DFT results

* Ce5ON4 [Immm]: DFT-r2SCAN mean Bader basin volume V_Bader of Ce 18.5 Å^3, mean Bader basin volume V_Bader of O 12.9 Å^3, mean Bader basin volume V_Bader of N 14.6 Å^3
* InOBr (indium oxide bromide) [Pmmn]: r2SCAN+rVV10 mean Bader basin volume V_Bader of In 13.3 Å^3, mean Bader basin volume V_Bader of O 13.9 Å^3, mean Bader basin volume V_Bader of Br 36.5 Å^3